Within HISS + one-dimensional multiphonon theory with HSE06 coupling, the point defect Pt_i in β-silicon nitride (net magnetization 1 μB (q = -1), 0 μB (q = -2)) (remark: one charge is never the lowest (negative U); such values missed their lab check badly, and real capture can be far faster) is found to have an electron capture cross section by direct multiphonon emission at 300 K for the defect in charge state -1 of 4.6e-20 cm². Within r²SCAN, a Ga atom (bonded to 4 O; 3.03 Å from the defect) at an O vacancy (charge 0; the missing O was bonded to 1 In, 1 Ga and 1 Zn; nearest metals In at 1.7 Å, Ga at 1.7 Å, Zn at 2.4 Å, Ga at 3.0 Å and Zn at 3.7 Å) in low-density a-InGaZnO4 (ρ = 4.75 g/cm³) (remark: such values missed their lab check; a learned potential made the glass) is found to have a ⁷¹Ga quadrupole coupling constant (C_Q) of 12.9 MHz and an electric field gradient asymmetry parameter of 0.73. The reaction Ge2H6 → GeH2(GeH3)* + H* on clean Ge(100)-p(2×2) with buckled dimers (1.28 nm² of surface per supercell) was studied in r²SCAN+rVV10 (remark: this method missed its lab check on barriers; a lower path may exist), where its ΔE‡ (from the adsorbed state) equals 0.45 eV and its transition-state energy relative to the separated reactants equals -0.16 eV. Within HSE, the point defect Cr_i in α-quartz silica (remark: a lower state may be missing; this method missed its lab check on levels) is found to have an emission linewidth at 300 K for electron capture by the +2 charge state of 0.79 eV. Within PBE0-D3(BJ)/SMD//B3LYP-D4, B–O hydrolysis assisted by NH3(aq) in borosilicate glass modeled as the B(OH)2–OSi(OH)3 cluster (microsolvated by 3 extra waters, 1 mol/L etchant, associative route) (remark: this method missed its lab check; the change with temperature is unreliable) is found to have a decadic logarithm of the Eyring–Polanyi rate per bond in s⁻¹ at 80 °C with etchant at 1 mol dm⁻³ of 5.4. Within TASK, interstitial H near the interface of SiO2 on Si0.5Ge0.5(001) strained to Si (8.4 Å from interface 1 toward the Si0.5Ge0.5 bulk, bonded to 1 Ge and 1 Si when q = +1, to 1 Si when q = -1) (remark: one site in one model; shallow levels aren't counted) is found to have a charge state with minimum formation energy at the Si0.5Ge0.5 VBM of 1 e and a lowest-energy charge state with the Fermi level at the Si0.5Ge0.5 CBM of -1 e. A Ga atom (bonded to 5 O; 3.68 Å from the defect) at interstitial H (charge -1; as a hydroxyl; nearest metals In at 2.6 Å, In at 2.7 Å, Ga at 2.9 Å, Ga at 3.0 Å and Ga at 3.2 Å) in amorphous oxide of In and Ga in the atomic ratio 1:2 was studied in r²SCAN (remark: such values missed their lab check; a learned potential made the glass; metals trap two of the electrons, and in HSE06 such forms are almost never as stable as charge +1; includes a lasting rearrangement of the glass), where its ⁷¹Ga quadrupole coupling constant (C_Q) equals 15.0 MHz and its electric field gradient asymmetry parameter equals 0.49. Within r²SCAN+rVV10, wurtzite AlN in which Hf replaces 2.08% of the cations and C replaces 2.08% of the anions (0 GPa, Al47HfCN47 quasirandom supercell, single configuration) is found to have an average Bader charge of Al of 2.50 e, an average Bader charge of Hf of 2.36 e, an average Bader charge of N of -2.48 e and an average Bader charge of C of -3.04 e. Within harmonic transition-state theory on r²SCAN+rVV10//rev-vdW-DF2, MoO(CH3)Cl2(a) → Mo(CH3)Cl2(a) + O(a) on the Mo(110) facet (remark: the same calculation in rev-vdW-DF2 missed its lab check on barriers; an earlier saddle may be higher; further bonds break past the saddle) is found to have a log10 of the site-normalized backward rate constant in s⁻¹ at unit coverages, 300 °C of 8.7. the aqueous cleavage of the Zr-N bond of ZrF3-NHZr(OH)3 (a cluster model of the oxidised surface of a nitride of Zr) by HF with H3O⁺ (3 further explicit waters, etchant at 1 mol/L, its parts already together, a path on which the metal first binds the new group) was studied in ωB97M-V/SMD//B3LYP-D4 (remark: this method missed its lab check; the change with temperature is unreliable; the metal has fewer neighbors than in many solids, so may react far more easily than its film; the metal may hold too few waters; ωB97M-V's barriers on metals are below measured ones; forms with a further bridge, which can be much lower, were left out), where its Gibbs free energy barrier at 80 °C (largest rise from the reactants or any preceding minimum) equals 62.9 kJ mol⁻¹ and its decadic logarithm of the Eyring–Polanyi rate per bond in s⁻¹ at 80 °C with the pre-formed etchant complex at 1 mol dm⁻³ equals 3.6. Within HSE, 6.25 cat.% Y + 3.12 cat.% Si co-doped tetragonal ZrO2 (P42/nmc) with compensating O vacancies on 1.56% of O sites (0 GPa, Zr29Y2SiO63 quasirandom supercell, single configuration) (remark: not checked against measurements; the tetragonal cell is distorted, and is tetragonal only on average) is found to have a tr(ε_∞)/3 of 4.58. the gas-phase ion-pair formation e⁻ + Zr(iPr)(OMe)3 → Zr(iPr)(OMe)2⁺ (rearranged) + OCH3⁻ + e⁻ was studied in r²SCAN-D4//ωB97X-D3(BJ) (remark: not checked against measurements), where its thermodynamic energy threshold E_thr at 0 K equals 8.84 eV. the 180° DW on (010) in o-Zr0.821Ce0.179O2 (Pca21) (tetragonal pattern in antiphase across the wall, in-register polar layers, local Pbca (space group 61) arrangement, 168-site random-alloy model, one configuration only) was studied in r²SCAN+rVV10, where its single-domain lattice constant a equals 5.316 Å, its lattice constant b (of a single domain) equals 5.136 Å and its single-domain lattice constant c equals 5.169 Å. Ta 4-mer on Si(111) with a complete CH3 termination of one CH3 on every top Si atom (lowest-energy geometry found, no chemical reaction with the support) was studied in HSE06+D3(BJ)//r²SCAN+rVV10 (remark: the same calculation in r2SCAN+rVV10 missed its lab check; may include a change of the surface itself; rests on an intact structure that is metastable against reacting with the surface), where its per-atom dissociation energy of the supported cluster into isolated adatoms equals 3.57 eV. Within LAK on r²SCAN geometries, In2O3 (Ia-3) with Nb on 6.25% of the In sites (1.9×10²¹ cm⁻³) (periodic array of neutral dopants, site beside 6 O, at the undoped r2SCAN lattice, site symmetry 2, no spin-orbit coupling) (remark: the same calculation in HSE06 missed its lab check; another form is close in energy, and other methods may prefer it) is found to have a calculated Δ(E_C − E_V) on doping for the host-like band edges of 0.224 eV. the gas-phase dissociation Si(iPr)F3 → Si(iPr)F2 + F was studied in r²SCAN-D4//ωB97X-D3(BJ) (remark: not checked against measurements), where its bond dissociation energy (BDE) at 0 K equals 6.86 eV.